Calculated properties

crystal; case; method; remark; energy barrier for the surface reaction from the adsorbed initial state [eV]
reaction Ru(acac)2(CO)2* → Ru(CH3C(O)CC(CH3)O)(acac)(CO)2* + H* on Al-terminated RuAl(100) precovered with 14.9 Al per nm²; 1.61 nm² cell, acac: acetylacetonate; optB88-vdW//rev-vdW-DF2; "the same calculation in rev-vdW-DF2 missed its lab check on clean surfaces' barriers; the program warned about an electronic state; an adsorbed state may be short-lived; the layer is metastable"; 1.67
the reaction Hf(CH3NCH2)(N(CH3)2)2(Cp)* → Hf(N(CH3)2)2(Cp)* + CH3NCH2* on Hf/N-terminated HfN(100); -; rev-vdW-DF2; "this method missed its lab check; only an estimate, as no saddle converged"; 0.94